Ru<sub>2</sub>La<sub>2</sub>Si<sub>2</sub>C (C2/m), gap: HSE06 by an index that was given by hand (remark: with an index that was given by hand) => mask-induced best-focus difference between two pitches 8.8 nm, thickness for OD 3 at 193 nm 58 nm, dense-line contrast of the mask 94.5 %, index of refraction of the film at 193 nm 1.45, film extinction coefficient at 193 nm 1.90
InZr<sub>3</sub>C<sub>2</sub> MAX phase, gap: HSE06 by an index that was given by hand (remark: with an index that was given by hand) => mask-induced best-focus difference between two pitches 12.8 nm, thickness for OD 3 at 193 nm 60 nm, dense-line contrast of the mask 93.4 %, index of refraction of the film at 193 nm 1.07, film extinction coefficient at 193 nm 1.88
scandium bismuth telluride (Sc<sub>2</sub>BiTe) (Pbcm), gap: HSE06 by Meep, on r2SCAN+rVV10 => mask-induced best-focus difference between two pitches 8.3 nm, dense-line contrast of the mask 93.8 %
YRh3As2 (C2/m), gap: HSE06 by Meep, on r2SCAN => mask-induced best-focus difference between two pitches 5.6 nm, dense-line contrast of the mask 97.2 %
HfBi intermetallic (Cmcm), gap: HSE06 by Meep, on r2SCAN => mask-induced best-focus difference between two pitches 9.9 nm, dense-line contrast of the mask 91.6 %
WMoB (Fmmm), gap: HSE06 by an index that was given by hand (remark: with an index that was given by hand) => mask-induced best-focus difference between two pitches 13.2 nm, thickness for OD 3 at 193 nm 42 nm, dense-line contrast of the mask 91.3 %, index of refraction of the film at 193 nm 1.05, film extinction coefficient at 193 nm 2.64
SbTe (P-3m1), gap: HSE06 by Meep, on r2SCAN+D4 => mask-induced best-focus difference between two pitches 9.8 nm, dense-line contrast of the mask 96.0 %
iridium oxide (IrO<sub>2</sub>) (Pa-3), gap: HSE06 by Meep, on r2SCAN => mask-induced best-focus difference between two pitches 6.7 nm, dense-line contrast of the mask 98.7 %
bismuth iridium oxide (Bi<sub>5</sub>Ir<sub>2</sub>O<sub>12</sub>) (C2/m), gap: HSE06 by Meep, on r2SCAN => mask-induced best-focus difference between two pitches 7.2 nm, dense-line contrast of the mask 99.4 %
Rb2OsO5 (I4mm), gap: HSE06 by an index that was given by hand (remark: with an index that was given by hand) => mask-induced best-focus difference between two pitches 13.7 nm, thickness for OD 3 at 193 nm 93 nm, index of refraction of the film at 193 nm 2.50, film extinction coefficient at 193 nm 1.11
Fe2Rh5Si (Pbam), gap: HSE06 by Meep, on r2SCAN => mask-induced best-focus difference between two pitches 8.7 nm, dense-line contrast of the mask 94.8 %
Zr6CN3 (R3), gap: HSE06 by Meep, on r2SCAN => mask-induced best-focus difference between two pitches 6.1 nm, dense-line contrast of the mask 96.4 %
yttrium arsenide (Y<sub>6</sub>As<sub>5</sub>) (C2/m), gap: HSE06 by an index that was given by hand (remark: with an index that was given by hand) => mask-induced best-focus difference between two pitches 7.1 nm, thickness for OD 3 at 193 nm 58 nm, dense-line contrast of the mask 95.3 %, index of refraction of the film at 193 nm 1.62, film extinction coefficient at 193 nm 1.85
In<sub>3</sub>CuAs<sub>2</sub>Se<sub>2</sub> (P-4m2), gap: HSE06 by an index that was given by hand (remark: with an index that was given by hand) => mask-induced best-focus difference between two pitches 18.2 nm, thickness for OD 3 at 193 nm 54 nm, dense-line contrast of the mask 93.1 %, index of refraction of the film at 193 nm 0.48, film extinction coefficient at 193 nm 2.17
Sn<sub>2</sub>Zn<sub>2</sub>Sb<sub>3</sub>As (C2), gap: HSE06 by Meep, on r2SCAN with the gap of HSE06 => mask-induced best-focus difference between two pitches 12.9 nm, dense-line contrast of the mask 92.3 %
titanium tungsten silicide (Ti<sub>2</sub>WSi<sub>2</sub>) (P4/mbm), gap: HSE06 by an index that was given by hand (remark: with an index that was given by hand) => mask-induced best-focus difference between two pitches 11.9 nm, thickness for OD 3 at 193 nm 45 nm, dense-line contrast of the mask 91.5 %, index of refraction of the film at 193 nm 1.19, film extinction coefficient at 193 nm 2.47
WC-type HfS (P-6m2), gap: HSE06 by Meep, on r2SCAN => mask-induced best-focus difference between two pitches 6.3 nm, dense-line contrast of the mask 98.1 %
stannite-type SnCdCu<sub>2</sub>Te<sub>4</sub>, gap: own by Meep, on r2SCAN+rVV10 => mask-induced best-focus difference between two pitches 8.7 nm, dense-line contrast of the mask 93.2 %
Sc<sub>4</sub>AsTe<sub>3</sub> (P6<sub>3</sub>/mmc), gap: HSE06 by Meep, on r2SCAN+rVV10 => mask-induced best-focus difference between two pitches 5.7 nm, dense-line contrast of the mask 95.8 %
Na<sub>2</sub>Pd<sub>3</sub>Sn<sub>5</sub> intermetallic (Pnma), gap: HSE06 by Meep, on r2SCAN => mask-induced best-focus difference between two pitches 12.8 nm, dense-line contrast of the mask 93.6 %